At the harmonic transition-state theory on r²SCAN+rVV10//rev-vdW-DF2 level, the reaction Ir(CH2CHCHCH2)(Cp)* → Ir(CH2CHCHCH2)* + (Cp)* on Ir(111) precovered with 1.9 (Cp) per nm² (1.61 nm² cell) (remark: the same calculation in rev-vdW-DF2 missed its lab check on clean surfaces' barriers; the layer has a lower arrangement that the search missed; DFT didn't follow the whole path; may be too fast, as any rise to the separated fragments isn't counted) shows a log10(k_f/s⁻¹) at 200 °C of 2.4, a log10(k_f/s⁻¹) at 300 °C of 4.3 and a log10(k_f/s⁻¹) at 400 °C of 5.7. At the harmonic transition-state theory on RPBE//rev-vdW-DF2 level, the reaction BH2OC(CH3)(CHC(CH3)(O))* → BHOC(CH3)(CHC(CH3)(O))* + H* on Rh(100) (remark: a lower, chelated state may have been missed) shows a log10(k_f/s⁻¹) at 200 °C of 10.3, a log10(k_f/s⁻¹) at 300 °C of 10.8 and a log10(k_f/s⁻¹) at 400 °C of 11.1. According to harmonic transition-state theory on rev-vdW-DF2, the reaction MoH2Cp2* → MoHCp2* + H* on Si-terminated Mo5Si3(110) (remark: this method missed its lab check on barriers) has a log10(k_f/s⁻¹) at 200 °C of 11.7, a log10(k_f/s⁻¹) at 300 °C of 12.1, a log10(k_f/s⁻¹) at 400 °C of 12.4, a lg(k_rev/s⁻¹) at 300 °C, site-normalised, unit coverages of 4.8 and a log10 of the reactive sticking probability at 300 °C of 0.0. At the harmonic transition-state theory on RPBE//rev-vdW-DF2 level, the reaction Al(iPr-amd)I2* → AlI2* + iPr-amd* on Al/Cu-terminated θ-CuAl2(101) (iPr-amd: N,N'-diisopropylacetamidinate) (remark: the reactant is unbound in this method, so this means little) shows a log10(k_f/s⁻¹) at 200 °C of 10.4, a log10(k_f/s⁻¹) at 300 °C of 10.9 and a log10(k_f/s⁻¹) at 400 °C of 11.2. At the harmonic transition-state theory on r²SCAN+rVV10//rev-vdW-DF2 level, the reaction RuCl2* + H* → RuCl* + HCl* on the Al/Ru-terminated RuAl(110) surface (remark: the same calculation in rev-vdW-DF2 missed its lab check on barriers; the barrier may be too low, as DFT didn't follow the whole path; the saddle is mainly another motion than the bond's breaking; the slab's lower magnetic state isn't used) shows a log10 of the forward rate coefficient in s⁻¹ per surface site at 200 °C, for unit coverages of the reactants of -9.7, a log10 of the forward rate coefficient in s⁻¹ per surface site at 300 °C, for unit coverages of the reactants of -5.4, a log10 of the forward rate coefficient in s⁻¹ per surface site at 400 °C, for unit coverages of the reactants of -2.5 and a lg(k_rev/s⁻¹) at 300 °C, site-normalised, unit coverages of 7.4. According to harmonic transition-state theory on optB88-vdW//rev-vdW-DF2, the elementary step SiH4* → SiH3* + H* on the Cl-precovered (6.3 per nm²) Si-terminated PtSi(011) surface, axes b < a < c (supercell area of 1.58 nm²) (remark: the same calculation in rev-vdW-DF2 missed its lab check on clean surfaces' barriers; the surface itself rearranges) has a log10(k_f/s⁻¹) at 200 °C of 5.2, a log10(k_f/s⁻¹) at 300 °C of 6.1, a log10(k_f/s⁻¹) at 400 °C of 6.8, a lg(k_rev/s⁻¹) at 300 °C, site-normalised, unit coverages of 7.7 and a decadic logarithm of the reactive sticking coefficient at 300 °C in the absence of blocking by the layer of -5.9. At the harmonic transition-state theory on RPBE//rev-vdW-DF2 level, the reaction Hf(CpH)(NH2)CpCl* → Hf(CpH)(NH2)(Cp)* + Cl* on Hf/N-terminated HfN(100) shows a log10(k_f/s⁻¹) at 200 °C of 10.5, a log10(k_f/s⁻¹) at 300 °C of 10.9, a log10(k_f/s⁻¹) at 400 °C of 11.2 and a lg(k_rev/s⁻¹) at 300 °C, site-normalised, unit coverages of 7.4. According to harmonic transition-state theory on rev-vdW-DF2, the reaction Mo(N(CH3)2)4* + O* → Mo(CH3NCH2)(N(CH3)2)3* + OH* on Mo(321) precovered with 10.8 O per nm² (supercell area of 1.67 nm²) (remark: this method missed its lab check on clean surfaces' barriers; the layer rearranges into a higher form than its reference, and a lower one may exist; may be too fast, as any rise to the separated fragments isn't counted) has a log10 of the forward rate coefficient in s⁻¹ per surface site at 200 °C, for unit coverages of the reactants of 1.3, a log10 of the forward rate coefficient in s⁻¹ per surface site at 300 °C, for unit coverages of the reactants of 3.4 and a log10 of the forward rate coefficient in s⁻¹ per surface site at 400 °C, for unit coverages of the reactants of 4.8. At the harmonic transition-state theory on optB88-vdW//rev-vdW-DF2 level, adsorbed HCOOH splitting into adsorbed HCO and OH on Ru(10-15) predosed with 1.8 (Cp) per nm² (supercell area of 1.69 nm²) (remark: the same calculation in rev-vdW-DF2 missed its lab check on clean surfaces' barriers) shows a log10(k_f/s⁻¹) at 200 °C of 9.5, a log10(k_f/s⁻¹) at 300 °C of 10.2, a log10(k_f/s⁻¹) at 400 °C of 10.6 and a lg(k_rev/s⁻¹) at 300 °C, site-normalised, unit coverages of 0.5. According to harmonic transition-state theory on r²SCAN+rVV10//rev-vdW-DF2, the reaction MoO2Cl2* → MoO2Cl* + Cl* on Si-terminated Mo3Si(110) precovered with 3.7 N(CH3)2 per nm² (1.35 nm² cell) (remark: the same calculation in rev-vdW-DF2 missed its lab check on clean surfaces' barriers; the layer rearranges into a higher form than its reference, and a lower one may exist; the search may have missed a lower arrangement of the layer; may be too fast, as any rise to the separated fragments isn't counted) has a log10(k_f/s⁻¹) at 200 °C of 5.9, a log10(k_f/s⁻¹) at 300 °C of 7.1, a log10(k_f/s⁻¹) at 400 °C of 8.0 and a decadic logarithm of the reactive sticking coefficient at 300 °C in the absence of blocking by the layer of 0.0. According to harmonic transition-state theory on optB88-vdW//rev-vdW-DF2, the reaction Ti(N(CH3)2)4* → Ti(N(CH3)2)3* + N(CH3)2* on Si/Ti-terminated C54-TiSi2(131) (axes a < b < c) (remark: the same calculation in rev-vdW-DF2 missed its lab check on barriers; no saddle, as the path falls straight to the products) has a log10(k_f/s⁻¹) at 200 °C of 13.0, a log10(k_f/s⁻¹) at 300 °C of 13.1, a log10(k_f/s⁻¹) at 400 °C of 13.1, a lg(k_rev/s⁻¹) at 300 °C, site-normalised, unit coverages of -4.5 and a log10 of the reactive sticking probability at 300 °C of 0.0. At the harmonic transition-state theory on RPBE//rev-vdW-DF2 level, cyclo[C(CH2O)CHCHCHCH](ads) + O(ads) → cyclo[C(CHO)CHCHCHCH](ads) + OH(ads) on Pt(111) shows a log10 of the forward rate coefficient in s⁻¹ per surface site at 200 °C, for unit coverages of the reactants of 1.9, a log10 of the forward rate coefficient in s⁻¹ per surface site at 300 °C, for unit coverages of the reactants of 3.8, a log10 of the forward rate coefficient in s⁻¹ per surface site at 400 °C, for unit coverages of the reactants of 5.2 and a lg(k_rev/s⁻¹) at 300 °C, site-normalised, unit coverages of -0.7. According to harmonic transition-state theory on optB88-vdW//rev-vdW-DF2, the surface reaction CoCl2(ads) → CoCl(ads) + Cl(ads) on Al/Co-terminated CoAl(110) initially covered with C2H5 at 5.5 per nm² (supercell area of 0.91 nm²) (remark: the same calculation in rev-vdW-DF2 missed its lab check on clean surfaces' barriers; the layer rearranges into a higher form than its reference, and a lower one may exist; the saddle has no imaginary mode on a rigid slab; the search may have missed a lower arrangement of the layer) has a log10(k_f/s⁻¹) at 200 °C of 12.2, a log10(k_f/s⁻¹) at 300 °C of 12.2 and a log10(k_f/s⁻¹) at 400 °C of 12.3. At the harmonic transition-state theory on optB88-vdW//rev-vdW-DF2 level, the elementary step Al(N(CH3)2)3* + NiCl2* → Al(N(CH3)2)3Cl* + NiCl* over NiAl(100) with Al termination (remark: the same calculation in rev-vdW-DF2 missed its lab check on barriers; close to its periodic image, so may depend on the cell's size) shows a log10 of the forward rate coefficient in s⁻¹ per surface site at 200 °C, for unit coverages of the reactants of 1.8, a log10 of the forward rate coefficient in s⁻¹ per surface site at 300 °C, for unit coverages of the reactants of 3.5, a log10 of the forward rate coefficient in s⁻¹ per surface site at 400 °C, for unit coverages of the reactants of 4.8 and a lg(k_rev/s⁻¹) at 300 °C, site-normalised, unit coverages of 6.2. At the harmonic transition-state theory on rev-vdW-DF2 level, SiH3CH3* dissociating to CH3* + SiH3* on Ni/Si-terminated NiSi(111) carrying 0.6 preadsorbed iPr-dad per square nanometre (1.54 nm² cell, iPr-dad: 1,4-diisopropyl-1,4-diazabutadiene) (remark: this method missed its lab check on clean surfaces' barriers; an adsorbed state may be short-lived; a lower path, on which other bonds change too, may exist) shows a log10(k_f/s⁻¹) at 200 °C of -6.4, a log10(k_f/s⁻¹) at 300 °C of -3.3 and a log10(k_f/s⁻¹) at 400 °C of -1.1. At the harmonic transition-state theory on r²SCAN+rVV10//rev-vdW-DF2 level, the reaction SiH3Cl* → SiH3* + Cl* on Si-terminated CoSi2(111) precovered with 5.4 Co per nm² (1.12 nm² cell) (remark: the same calculation in rev-vdW-DF2 missed its lab check on clean surfaces' barriers; may include the slab's own magnetism; an adsorbed state may be short-lived; it may split as it lands; the barrier may be too low, as DFT didn't follow the whole path) shows a log10(k_f/s⁻¹) at 200 °C of 7.8, a log10(k_f/s⁻¹) at 300 °C of 8.6 and a log10(k_f/s⁻¹) at 400 °C of 9.1. At the harmonic transition-state theory on optB88-vdW//rev-vdW-DF2 level, the reaction cyclo[CH(SiI)CHCHCHCH]* → (Cp)* + SiI* on Si-terminated HfSi(210) (axes b < c < a) (remark: the same calculation in rev-vdW-DF2 missed its lab check on barriers; the saddle has no imaginary mode on a rigid slab) shows a log10(k_f/s⁻¹) at 200 °C of 6.6, a log10(k_f/s⁻¹) at 300 °C of 7.6, a log10(k_f/s⁻¹) at 400 °C of 8.2 and a lg(k_rev/s⁻¹) at 300 °C, site-normalised, unit coverages of 5.2. According to harmonic transition-state theory on optB88-vdW//rev-vdW-DF2, the surface reaction CH3C(O)CHC(CH2)O(ads) → CH2C(O)CHC(CH2)O(ads) + H(ads) on ScSi(010) with mixed Sc/Si termination (c < a < b) (remark: the same calculation in rev-vdW-DF2 missed its lab check on barriers) has a log10(k_f/s⁻¹) at 200 °C of 5.6, a log10(k_f/s⁻¹) at 300 °C of 6.8, a log10(k_f/s⁻¹) at 400 °C of 7.6 and a lg(k_rev/s⁻¹) at 300 °C, site-normalised, unit coverages of 5.0. At the harmonic transition-state theory on optB88-vdW//rev-vdW-DF2 level, the reaction Co(Me-amd)2* → Co(Me-amd)* + Me-amd* on Co/Si-terminated CoSi(100) precovered with 14.1 Si per nm² (1.56 nm² cell, Me-amd: N,N'-dimethylacetamidinate) (remark: the same calculation in rev-vdW-DF2 missed its lab check on clean surfaces' barriers; the surface itself rearranges; the barrier may be far too high, as the path may not begin at the reactant's lowest pose; the saddle is mainly another motion than the bond's breaking; may be too fast, as any rise to the separated fragments isn't counted; DFT didn't follow the whole path) shows a log10(k_f/s⁻¹) at 200 °C of -1.5, a log10(k_f/s⁻¹) at 300 °C of 0.7 and a log10(k_f/s⁻¹) at 400 °C of 2.2. At the harmonic transition-state theory on RPBE//rev-vdW-DF2 level, surface Ti–CH3CH(CH3)O bond scission, Ti(CH3CH(CH3)O)4* → Ti(CH3CH(CH3)O)3* + CH3CH(CH3)O*, on Si/Ti-terminated Ti5Si3(0001) (remark: the program warned about an electronic state) shows a log10(k_f/s⁻¹) at 200 °C of 6.2, a log10(k_f/s⁻¹) at 300 °C of 7.4, a log10(k_f/s⁻¹) at 400 °C of 8.2, a lg(k_rev/s⁻¹) at 300 °C, site-normalised, unit coverages of -4.5 and a log10 of the reactive sticking probability at 300 °C of -7.6. At the harmonic transition-state theory on r²SCAN+rVV10//rev-vdW-DF2 level, dissociation of adsorbed SiHCl3 into SiHCl2* and Cl* on Si-terminated WSi2(112) (tetragonal phase) bearing 4.0 N(CH3)2 per nm² (supercell area of 1.24 nm²) (remark: the same calculation in rev-vdW-DF2 missed its lab check on clean surfaces' barriers; the barrier may be too low, as DFT didn't follow the whole path) shows a log10(k_f/s⁻¹) at 200 °C of 1.8, a log10(k_f/s⁻¹) at 300 °C of 3.8, a log10(k_f/s⁻¹) at 400 °C of 5.2, a lg(k_rev/s⁻¹) at 300 °C, site-normalised, unit coverages of -1.9 and a decadic logarithm of the reactive sticking coefficient at 300 °C in the absence of blocking by the layer of -9.1. At the harmonic transition-state theory on optB88-vdW//rev-vdW-DF2 level, the surface step CH3NC(CH3)O* + O* → CH3C(O)NCH2* + OH* on the (111) face of copper (remark: the same calculation in rev-vdW-DF2 missed its lab check on barriers) shows a log10 of the forward rate coefficient in s⁻¹ per surface site at 200 °C, for unit coverages of the reactants of 2.5, a log10 of the forward rate coefficient in s⁻¹ per surface site at 300 °C, for unit coverages of the reactants of 4.2, a log10 of the forward rate coefficient in s⁻¹ per surface site at 400 °C, for unit coverages of the reactants of 5.4 and a lg(k_rev/s⁻¹) at 300 °C, site-normalised, unit coverages of 6.5. At the harmonic transition-state theory on rev-vdW-DF2 level, the reaction Al(N(CH3)2)2(MeCp)* → Al(N(CH3)2)2* + (MeCp)* on Al-terminated D023-ZrAl3(110) (remark: this method missed its lab check on barriers) shows a log10(k_f/s⁻¹) at 200 °C of 7.9, a log10(k_f/s⁻¹) at 300 °C of 8.7, a log10(k_f/s⁻¹) at 400 °C of 9.3, a lg(k_rev/s⁻¹) at 300 °C, site-normalised, unit coverages of 5.0 and a log10 of the reactive sticking probability at 300 °C of 0.0. According to harmonic transition-state theory on rev-vdW-DF2, AlH(CH3)2* → AlH(CH3)* + CH3* over Al3Sc(111) terminated by Al and Sc, acac precoverage 2.5 nm⁻² (2.03 nm² cell, acac: acetylacetonate) (remark: this method missed its lab check on clean surfaces' barriers) has a log10(k_f/s⁻¹) at 200 °C of 8.5, a log10(k_f/s⁻¹) at 300 °C of 9.2, a log10(k_f/s⁻¹) at 400 °C of 9.7, a lg(k_rev/s⁻¹) at 300 °C, site-normalised, unit coverages of 5.4 and a decadic logarithm of the reactive sticking coefficient at 300 °C in the absence of blocking by the layer of 0.0. At the harmonic transition-state theory on RPBE//rev-vdW-DF2 level, the reaction CuI* + H* → Cu* + HI* on Al/Cu-terminated η2-CuAl(001) (axes b < c < a) (remark: no saddle, and the path may rise further) shows a log10 of the forward rate coefficient in s⁻¹ per surface site at 200 °C, for unit coverages of the reactants of -7.7, a log10 of the forward rate coefficient in s⁻¹ per surface site at 300 °C, for unit coverages of the reactants of -4.1, a log10 of the forward rate coefficient in s⁻¹ per surface site at 400 °C, for unit coverages of the reactants of -1.6 and a lg(k_rev/s⁻¹) at 300 °C, site-normalised, unit coverages of 12.8. At the harmonic transition-state theory on optB88-vdW//rev-vdW-DF2 level, the dissociation SiCl4* → SiCl3* + Cl* on the mixed Ru/Si-terminated RuSi(110) surface (CsCl structure) precovered with 16.5 Ru atoms per nm² (supercell area of 0.97 nm²) (remark: the same calculation in rev-vdW-DF2 missed its lab check on clean surfaces' barriers; the program warned about an electronic state; the saddle is mainly another motion than the bond's breaking; may be too fast, as any rise to the separated fragments isn't counted; DFT didn't follow the whole path; further bonds break past the saddle) shows a log10(k_f/s⁻¹) at 200 °C of 11.4, a log10(k_f/s⁻¹) at 300 °C of 11.6, a log10(k_f/s⁻¹) at 400 °C of 11.7 and a log10 of the reactive sticking probability at 300 °C of 0.0. According to harmonic transition-state theory on rev-vdW-DF2, H loss from adsorbed C2H2 to give CHC* and H* on Al/Rh-terminated RhAl(110) with 15.8 atoms/nm² of predeposited Al (supercell area of 1.01 nm²) (remark: this method missed its lab check on clean surfaces' barriers; the surface itself rearranges) has a log10(k_f/s⁻¹) at 200 °C of -3.6, a log10(k_f/s⁻¹) at 300 °C of -0.6, a log10(k_f/s⁻¹) at 400 °C of 1.4 and a log10 of the reactive sticking probability at 300 °C of -0.6.